DFT results

compound, symmetry, case, functional, remark, relative lowering of the 300 K lattice thermal conductivity [%], additional thermal resistivity at 300 K [m K/kW]
diamond (C), -, "point defect Cl_i, 1×10²⁰ cm⁻³ of defects in the +1 charge state, neglecting phonon-carrier scattering", PBEsol (partly with r²SCAN force constants) + T-matrix and Boltzmann transport, "the same calculation in r2SCAN missed its lab check on dopants that give free carriers; from a small supercell, whose images affect the defect strongly", 79, 1.7
4H-SiC, P63mc, "interstitial P, 4H polytype, charge +3, no free-carrier scattering, 1e20 defects/cm³, averaged over directions", HSE06 (partly with r²SCAN force constants) + T-matrix and Boltzmann transport, "the same calculation in r2SCAN missed its lab check on dopants that give free carriers; the defect's scattering is probably a little low; from a small supercell, whose images affect the defect strongly", 44, 1.6
AlSb, #216, "point defect P_Sb, charge q = 0, n_def = 1×10²⁰ cm⁻³", r²SCAN + T-matrix and Boltzmann transport, this method missed its lab check, 51, 16
ZnInGaO4, R3m, "Er on In's site, ordered model, neutral, 1e20 defects/cm³, averaged over directions", HSE06 (partly with r²SCAN force constants) + T-matrix and Boltzmann transport, "the same calculation in r2SCAN missed its lab check; the real, disordered material conducts heat much less well; probably a little high, from the phonon mesh", 11, 4.9
alpha-GaN, -, "point defect Al_Ga, isotropic average, with 1e20 neutral defects per cm³", PBEsol (partly with r²SCAN force constants) + T-matrix and Boltzmann transport, the same calculation in r2SCAN missed its lab check, 27, 1.6
monoclinic HfO2, -, "vanadium replacing Hf, defects of charge +1 at 1×10²⁰ cm⁻³, no scattering by free electrons or holes, mean over crystal directions", r²SCAN + T-matrix and Boltzmann transport, this method missed its lab check on dopants that give free carriers; the defect's scattering is probably a little low; the host's anharmonic force constants fit less well than usual, 17, 16
zinc-blende InP, F-43m, "Bi on P's site, neutral, 1e20 defects/cm³", HSE06 (partly with r²SCAN force constants) + T-matrix and Boltzmann transport, the same calculation in r2SCAN missed its lab check, 66, 28
w-AlN, -, "point defect As_N, isotropic average, with 1e20 neutral defects per cm³", PBEsol (partly with r²SCAN force constants) + T-matrix and Boltzmann transport, the same calculation in r2SCAN missed its lab check, 62, 5.2